Relaxed structures from a DFT study of the aqueous cleavage of the Si-N bond of SiF3-N(SiH3)2 (a cluster model of silicon nitride) by H3PO4; 6 further explicit waters

They can include metastable forms and fragments. Learned potentials proposed many of the starting structures.

The reactants' complex (3 F, 21 H, 1 N, 10 O, 1 P and 3 Si atoms, singlet), relaxed in B3LYP-D4 in a continuum of water:
39
pbc="F F F"
F -4.004 0.229 -1.294
Si -2.551 0.414 -0.621
F -1.634 -0.252 -1.741
F -2.359 1.992 -0.642
N -2.636 -0.306 0.898
Si -3.57 -1.788 1.131
Si -1.904 0.349 2.368
O 0.644 2.997 -0.615
P 1.027 1.694 0.162
O 2.3 1.059 -0.535
O 1.54 2.249 1.523
O -0.082 0.702 0.264
O 1.699 0.145 -2.89
O 0.81 -2.32 -2.384
O 2.258 0.423 3.17
O 3.131 -1.142 1.106
O 0.538 -1.973 0.294
O 0.126 2.414 -3.08
H -2.883 -2.592 2.168
H -3.604 -2.527 -0.152
H -4.952 -1.496 1.576
H -2.905 0.065 3.433
H -1.725 1.81 2.273
H -0.659 -0.342 2.756
H 0.38 2.824 -1.588
H 2.117 0.674 -1.461
H 1.795 1.535 2.219
H 2.434 0.082 -3.52
H 1.346 -0.785 -2.777
H 0.67 -2.252 -1.401
H -0.064 -2.513 -2.754
H 1.482 -0.001 3.57
H 2.622 -0.244 2.536
H 3.086 -0.421 0.445
H 4.024 -1.512 1.04
H 1.462 -1.928 0.613
H 0.256 -1.029 0.31
H 0.594 1.547 -3.142
H -0.807 2.22 -3.258

The products' complex (3 F, 21 H, 1 N, 10 O, 1 P and 3 Si atoms, singlet), relaxed in B3LYP-D4 in a continuum of water:
39
pbc="F F F"
F -0.136 -2.227 -2.773
Si -0.423 -1.139 -1.599
F 1.168 -1.336 -1.039
F -2.021 -0.945 -2.236
N 2.367 1.496 -0.578
Si 2.366 3.219 -0.329
Si 3.72 0.549 -1.137
O -0.772 -0.168 1.686
P -1.231 -1.629 1.342
O -0.253 -2.637 2.027
O -1.074 -1.803 -0.204
O -2.623 -1.872 1.792
O -3.721 0.612 -0.975
O -0.126 0.48 -1.755
O -4.836 -0.892 0.696
O 2.048 -2.962 0.934
O 1.672 0.391 1.941
O -2.101 1.956 0.457
H 1.114 3.589 0.374
H 3.541 3.576 0.501
H 2.437 3.998 -1.595
H 3.538 0.113 -2.544
H 3.932 -0.65 -0.291
H 4.929 1.406 -1.047
H 1.469 1.153 -0.957
H 0.685 -2.748 1.628
H -3.134 0.023 -1.519
H -4.235 -0.019 -0.308
H -3.088 1.196 -0.398
H -0.849 1.027 -2.093
H 0.248 0.028 1.78
H -4.039 -1.314 1.123
H -5.334 -1.616 0.284
H 2.803 -2.613 1.433
H 1.943 -2.367 0.162
H 2.194 -0.419 2.058
H 1.974 0.776 1.076
H -2.546 2.498 1.127
H -1.605 1.269 0.958

An intermediate (3 F, 21 H, 1 N, 10 O, 1 P and 3 Si atoms, singlet), relaxed in B3LYP-D4 in a continuum of water:
39
pbc="F F F"
F -1.097 2.296 -0.835
Si -1.432 0.687 -0.396
F -2.347 0.532 -1.745
F -1.761 -0.976 -0.058
N -2.078 1.169 1.141
Si -2.622 -0.05 2.273
Si -2.157 2.874 1.53
O 1.794 1.712 -1.897
P 1.619 0.878 -0.596
O 2.603 -0.251 -0.456
O 1.749 1.954 0.523
O 0.191 0.253 -0.569
O 1.664 -2.488 -1.362
O 0.047 -1.822 -3.323
O 1.496 1.064 2.905
O 2.056 -1.457 2.034
O 0.14 -2.847 0.613
O 0.755 0.758 -4.013
H -1.541 -0.99 2.657
H -3.787 -0.825 1.78
H -3.052 0.649 3.51
H -3.002 3.641 0.583
H -0.822 3.512 1.615
H -2.786 2.995 2.87
H 1.374 1.321 -2.758
H 1.011 -2.714 -0.57
H 1.637 1.618 1.491
H 1.076 -2.259 -2.15
H 2.11 -1.618 -1.069
H 0.034 -2.441 -4.072
H -0.86 -1.829 -2.972
H 1.643 0.097 2.751
H 0.585 1.145 3.228
H 2.434 -1.11 1.194
H 2.77 -1.949 2.467
H 0.724 -2.413 1.281
H -0.576 -2.2 0.442
H 0.459 -0.163 -3.814
H -0.053 1.246 -4.235

An intermediate (3 F, 21 H, 1 N, 10 O, 1 P and 3 Si atoms, singlet), relaxed in B3LYP-D4 in a continuum of water:
39
pbc="F F F"
F 0.38 -1.092 -2.027
Si -0.034 0.289 -1.277
F -0.649 1.524 -2.144
F 1.5 0.884 -1.43
N -1.879 -0.442 -1.234
Si -2.709 -0.468 -2.842
Si -2.897 0.267 0.088
O 1.935 1.346 1.509
P 0.628 0.644 1.753
O -0.11 0.353 0.362
O -0.397 1.58 2.506
O 0.685 -0.66 2.505
O -1.347 -3.11 -0.247
O 0.839 -2.797 1.213
O 2.858 -2.442 -0.294
O 1.785 3.778 0.308
O 3.957 -0.098 0.443
O -0.763 3.837 1.249
H -3.658 -1.602 -2.825
H -3.428 0.814 -2.979
H -1.697 -0.639 -3.901
H -2.613 -0.446 1.344
H -4.304 0.033 -0.316
H -2.636 1.715 0.156
H 1.934 2.901 0.745
H -1.21 -3.747 -0.967
H -1.378 3.682 0.516
H -2.076 -3.477 0.28
H 3.528 -3.131 -0.165
H 0.013 -2.917 0.652
H 0.748 -1.907 1.76
H 3.296 -1.587 -0.019
H 1.653 -2.68 0.585
H -1.729 -1.435 -0.95
H 2.366 4.399 0.772
H 3.231 0.443 0.852
H 4.616 -0.21 1.144
H -0.568 2.468 2.045
H 0.132 3.929 0.829

An intermediate (3 F, 21 H, 1 N, 10 O, 1 P and 3 Si atoms, singlet), relaxed in B3LYP-D4 in a continuum of water:
39
pbc="F F F"
F 2.564 0.147 1.503
Si 1.246 -0.497 0.793
F 2.142 -0.949 -0.529
F 0.829 -2.041 1.09
N 0.253 -0.005 2.4
Si 0.525 1.711 2.921
Si 0.387 -1.188 3.769
O 0.08 0.232 -2.586
P 0.113 1.208 -1.458
O 0.207 0.469 -0.062
O 1.271 2.244 -1.51
O -1.152 2.104 -1.337
O -0.755 -2.315 -2.068
O -3.394 0.915 -1.48
O 3.519 1.489 -2.411
O 2.376 -0.419 -3.944
O -2.826 -1.561 -0.523
O -2.473 -0.194 1.827
H -0.729 2.161 3.559
H 0.849 2.532 1.742
H 1.634 1.698 3.897
H 0.015 -0.454 4.999
H -0.555 -2.293 3.52
H 1.789 -1.641 3.846
H 1.516 -0.267 -3.484
H -0.041 -2.774 -1.601
H -2.827 0.683 1.614
H -0.394 -1.42 -2.279
H 3.25 0.728 -2.994
H -3.259 -0.011 -1.145
H -2.066 1.621 -1.381
H 4.065 1.1 -1.71
H -4.043 1.315 -0.88
H -0.763 -0.055 2.113
H 2.618 -1.334 -3.736
H -2.061 -1.909 -1.057
H -3.516 -2.24 -0.565
H 2.198 1.925 -1.852
H -2.59 -0.719 0.999

An intermediate (3 F, 21 H, 1 N, 10 O, 1 P and 3 Si atoms, singlet), relaxed in B3LYP-D4 in a continuum of water:
39
pbc="F F F"
F 4.144 -1.833 -0.669
Si 2.681 -1.314 -1.259
F 3.062 0.245 -0.919
F 3.039 -1.858 -2.753
N 1.014 -0.555 -2.112
Si 0.141 -1.736 -3.174
Si 1.27 1.049 -2.919
O -0.848 -2.256 -0.081
P -1.456 -1.081 0.604
O -3.01 -1.182 0.633
O -1.037 0.221 -0.183
O -1.011 -0.893 2.098
O 2.033 1.626 1.468
O 1.824 -2.192 -0.183
O -4.263 0.807 1.653
O -2.103 1.462 3.201
O 1.503 -0.879 2.371
O -0.635 2.401 1.132
H 0.389 -3.107 -2.693
H 0.682 -1.543 -4.535
H -1.294 -1.392 -3.137
H 0.145 1.231 -3.866
H 1.238 2.095 -1.881
H 2.548 1.003 -3.651
H 0.371 -0.326 -1.33
H -3.525 -0.378 1.019
H -0.921 1.097 0.325
H 1.131 1.983 1.315
H 1.749 0.045 2.092
H 0.831 -2.247 -0.195
H 1.785 -1.441 1.621
H -3.591 1.177 2.276
H -4.423 1.505 0.998
H -2.068 1.654 4.151
H -1.695 0.579 3.078
H 0.026 -0.892 2.245
H 2.378 1.422 0.583
H -1.165 2.278 1.958
H -0.941 3.225 0.721
